We ran r²SCAN+D3(BJ) on lithium hafnium iodide (Li2HfI6) [R-3] (remark: without LO-TO splitting) and found that its highest zone-center phonon frequency is 240 cm⁻¹.
We ran r2SCAN on gallium orthoniobate [C2/m] (remark: without LO-TO splitting) and found that its highest zone-center phonon frequency is 919 cm⁻¹.
When lanthanum zirconium boride (LaZrB4) [P6/mmm] is calculated with LDA (remark: without LO-TO splitting), the highest zone-center phonon frequency is 755 cm⁻¹.
We ran r²SCAN+D3(BJ) on cesium sodium iridium chloride (Cs2NaIrCl6) [Fm-3m] (uniaxial strain ε = +1.6% along [110]) (remark: without LO-TO splitting) and found that its highest zone-center phonon frequency is 333 cm⁻¹.
We ran HSE06 on lutetium tantalum nitride (LuTaN2) [P63/mmc] (remark: without LO-TO splitting) and found that its highest zone-center phonon frequency is 696 cm⁻¹.
We ran PBEsol on GaAlN2 [R-3m] (+0.8% uniaxial strain along [11-20]) (remark: without LO-TO splitting) and found that its highest zone-center phonon frequency is 679 cm⁻¹.
We ran PBEsol on MgGa2Zn2 intermetallic [I4/mmm] (remark: without LO-TO splitting) and found that its highest zone-center phonon frequency is 253 cm⁻¹.
We ran r2SCAN on calcium aluminum fluoride (Ca2AlF8) [C2/m] (remark: without LO-TO splitting) and found that its highest zone-center phonon frequency is 617 cm⁻¹.
When ZrOsSi [P-62m] is calculated with PBEsol (remark: without LO-TO splitting), the highest zone-center phonon frequency is 416 cm⁻¹.
When palladium silicide (Pd4Si) [Cmmm] is calculated with PET-OMat-S (machine-learned potential) (remark: without LO-TO splitting), the highest zone-center phonon frequency is 339 cm⁻¹.
When ordered Sn0.375Si0.625 [P-43m] is calculated with PBEsol (remark: without LO-TO splitting), the highest zone-center phonon frequency is 424 cm⁻¹.
When SnBr2 [C2/m] (at 2 GPa) is calculated with rVV10 (remark: without LO-TO splitting), the highest zone-center phonon frequency is 158 cm⁻¹.